Simulation summary

[DFT-r2SCAN] CsOH [#156]: formation energy = -1.34 eV/atom [observed: CsOH (II): formation enthalpy -407 kJ/mol, or -1.41 eV/atom]
[DFT-r2SCAN] Cs4CuAgP2 [C2/m]: formation energy = -0.41 eV/atom
[r²SCAN+rVV10] Re₂ZrSc₄C₇ [#65]: formation energy = -0.64 eV/atom
[DFT-r2SCAN] TbLa₂S₄ [#122]: formation energy = -2.40 eV/atom
[DFT-r2SCAN] TlY2Te3 [P-3m1]: formation energy = -1.35 eV/atom
[r²SCAN+rVV10] Ca2H2Br [P-3m1]: formation energy = -1.14 eV/atom
[r²SCAN+rVV10] Zr₂Se₃S₃ [#6]: formation energy = -1.31 eV/atom
[DFT-r2SCAN] 3R-InCuO₂: formation energy = -1.32 eV/atom
[DFT-HSE06] Cd2As3I [C2/c]: formation energy = -0.29 eV/atom
[DFT-r2SCAN] Mn₂As [#129]: formation energy = -0.36 eV/atom
[DFT-r2SCAN] LiMgF3 [Pna21]: formation energy = -3.53 eV/atom
[r²SCAN+rVV10] TlSbCl₆ [#148]: formation energy = -1.05 eV/atom
[r²SCAN+rVV10] HgCl [I4/mmm]: formation energy = -0.74 eV/atom [observed: formation enthalpy -264.9 kJ/mol for Hg2Cl2 (calomel, tetragonal, 298 K)]
[rev-vdW-DF2] InTeI [#36]: formation energy = -0.39 eV/atom
[DFT-r2SCAN] NiMnSbAs [#156]: formation energy = -0.25 eV/atom
[DFT-r2SCAN] ZnRe₂Ti₅ [#123]: formation energy = -0.29 eV/atom
[r²SCAN+rVV10] SnKCsClF₃ [#62]: formation energy = -2.60 eV/atom
[DFT-HSE06] Mg₂LuSbO₆ [#146]: formation energy = -2.54 eV/atom
[r²SCAN+rVV10] LiTl2YF6 [Fm-3m]: formation energy = -3.16 eV/atom
[DFT-r2SCAN] Li2Ag2Sn [R-3m]: formation energy = -0.26 eV/atom
[DFT-r2SCAN] CdZr₃O [#221]: formation energy = -1.16 eV/atom
[DFT-r2SCAN] AuLiSb [#216]: formation energy = -0.50 eV/atom
[DFT-r2SCAN] Sr4AlSi7 [R3]: formation energy = -0.41 eV/atom
[DFT-HSE06] ZnBaSbF [#129]: formation energy = -1.95 eV/atom
[DFT-PBE] AuPd₃Th₃ [#148]: formation energy = -0.76 eV/atom
[r²SCAN+D4] GeAsSe [#12]: formation energy = -0.17 eV/atom
[DFT-r2SCAN] Zr₂LaNaO₆ [#26]: formation energy = -3.50 eV/atom
[DFT-r2SCAN] Mg₃B₅C [#189]: formation energy = -0.18 eV/atom
[DFT-r2SCAN] SrMg4Ga [Cmcm]: formation energy = -0.19 eV/atom
[r²SCAN+rVV10] tetragonal InTlTe₂: formation energy = -0.48 eV/atom
[vdW-DF3-opt2] InTlS [#157]: formation energy = -0.36 eV/atom
[DFT-r2SCAN] VMgLiO₄ [#74], no spin: formation energy = -2.73 eV/atom